epsilon-Ag3Sn in Pmmn, (100) surface, 4.8 Å film
functional: CHGNet 0.3.0 (machine-learned potential)
surface energy: 0.27 J/m²